First-principles data

LAK on r2SCAN geometries run on amorphous Ga-Zn mixed oxide with a molar Ga-to-Zn ratio of 1:5, Zn atom (bonded to 4 O at 1.93 to 2.05 Å), defect-free, melt-quenched sample 4 (remark: such values missed their lab check; a learned potential made the glass) finished: quadrupole coupling C_Q of ⁶⁷Zn = 16.3 MHz
r2SCAN+rVV10 run on (0001)-oriented β-Si3N4 with 6.0 NH2 and 6.0 NH surface species per nm², band of the twist of NH2 bonded to Hf and Si (mixed with the rock of NH2 bonded to Hf and Si; the lower in wavenumber of 2 such; one mode per cell) at the reacting site before the step N-H* + N-Hf(NH2)3* → (N)2Hf(NH2)2* + NH3 (earlier: HfCl4 binds at N-H and loses Cl as HCl, then NH3 replaces the grafted group's Cl with NH2, releasing HCl (three times)), cell covering 1.5 square nanometres (remark: not checked against measurements) finished: infrared intensity (per cell, field normal to the surface) = 0.5 km/mol
ωB97M-V//ωB97X-D3(BJ) run on WHCl4 + H2 → WH2Cl3 + HCl (gas-phase protonolysis) (remark: this method missed its lab check on transition metals' reaction enthalpies; a structure keeps a stray imaginary mode; strong spin-orbit coupling is left out) finished: reaction enthalpy at 298 K = 59.1 kJ/mol, Gibbs energy of reaction at 100 °C and 1 bar = 45.2 kJ/mol, Gibbs energy of reaction at 200 °C and 1 bar = 41.7 kJ/mol, Gibbs energy of reaction at 300 °C and 1 bar = 38.5 kJ/mol, Gibbs energy of reaction at 400 °C and 1 bar = 35.3 kJ/mol
PBEsol on HSE06 geometries run on monoclinic ZrO2 in P21/c, Os on Zr's site, charge -3, spin 1/2, about C1 symmetry, nucleus: Zr with 7 O at 2.05 to 2.36 Å, 3.65 Å from the atom with the most spin (remark: hardly checked against measurements for such a metal; this charge is never the stable one; the isotropic part is numerically unsure by about 3 MHz; the isotropic part lacks core polarization) finished: isotropic ⁹¹Zr hyperfine coupling a = -6.21 MHz
PBE0-D3(BJ)//ωB97X-D3(BJ) run on gas-phase formation of Hf(SiCl3)F3 and HF from HfF4 and SiHCl3 by silylation (remark: not checked against measurements; an atom bridges the metal and another atom in the product) finished: reaction enthalpy at 298 K = 205.0 kJ/mol
r²SCAN run on hexagonal Ru in P6_3/mmc, Mn_Ru–Mn_Ru defect pair, 96-site supercell, 5.05 Å apart, on lattice sites 5.06 Å apart, sharing 1 host neighbour, antiparallel moments (remark: the functionals find different magnetic states; this functional magnetizes the host in some of these cells, perhaps spuriously) finished: magnetic moment of Mn = 3.23 μB
ωB97M-V//ωB97X-D3(BJ) run on the gas-phase ligand exchange Rh(Me-amd)(CO)2 + GeH4 → RhH(CO)2 + GeH3N(C(CH3)(NCH3))(CH3), Me-amd: N,N'-dimethylacetamidinate (remark: not checked against measurements) finished: reaction enthalpy at 298 K = 117.5 kJ/mol, Gibbs energy of reaction at 100 °C and 1 bar = 99.3 kJ/mol, Gibbs energy of reaction at 200 °C and 1 bar = 93.8 kJ/mol, Gibbs energy of reaction at 300 °C and 1 bar = 88.2 kJ/mol, Gibbs energy of reaction at 400 °C and 1 bar = 82.5 kJ/mol
RPBE run on diffusion of the pair of substitutional B and a vacancy on Si sites along the (114)[1-10] symmetric tilt grain boundary in C11b MoSi2 (remark: not checked against measurements) finished: segregation energy from the same defect in bulk MoSi2 (negative if bound) = -3.17 eV
rev-vdW-DF2 run on Al(CH3CH(CH2)CH3)2Cl adsorbed on Al-terminated Ni2Al3(10-11) (remark: this method missed its lab check on binding energies) finished: harmonic free energy of adsorption at 10 Pa (200 °C) = -0.59 eV, harmonic free energy of adsorption at 10 Pa (300 °C) = -0.30 eV, harmonic free energy of adsorption at 10 Pa (400 °C) = -0.01 eV
HSE06 run on H interstitial near Si3N4 on both polar faces of Al0.25Ga0.75N, 2.0 Å into the amorphous Si3N4 from interface 2, the N face, (000-1), of Al0.25Ga0.75N against Si3N4, bonded to 1 N at charge +1, bonded to 1 N at charge -1 (remark: one site in one model; includes a wider rearrangement of the stack; the defect moves or rebonds away from this site; the H stays a proton, with its electrons on the stack's own atoms; not converged with the cell's size; this method missed its lab check) finished: transition level above valence band of Al0.25Ga0.75N (+1/-1) = 2.47 eV, transition level below conduction band of Al0.25Ga0.75N (+1/-1) = 1.25 eV, transition level above valence band of amorphous Si3N4 (+1/-1) = 1.90 eV, transition level below conduction band of amorphous Si3N4 (+1/-1) = 2.55 eV
HSE06 on r2SCAN geometries run on amorphous phase of In-Ga-Zn-O with 3:2:1 cation stoichiometry, Ga atom (bonded to 4 O; 3.58 Å from the defect) at an O vacancy holding one H (charge -1; as H on metal; the missing O was bonded to 2 In and 2 Ga; nearest metals Ga at 1.7 Å, Ga at 1.9 Å, In at 2.9 Å, In at 3.4 Å and In at 3.4 Å) (remark: such values missed their lab check; a learned potential made the glass; it may ionize in a larger cell; metals trap two of the electrons, and in HSE06 such forms are almost never as stable as charge +1; includes a lasting rearrangement of the glass) finished: quadrupole coupling C_Q of ⁷¹Ga = 22.3 MHz
r2SCAN-D4/SMD//B3LYP-D4 with 12 explicit outer waters run on [Hf(HPO4)(OH)4(H2O)]²⁻(aq) + H3PO4(aq) ⇌ [Hf(HPO4)(H2PO4)(OH)3(H2O)]²⁻(aq) + H2O, ligand, in any protonation state: phosphate (remark: not checked against measurements, and ωB97M-V/SMD's mean absolute error on binding constants is 2.5 log units) finished: log10 of the equilibrium constant at 25 °C = 4.4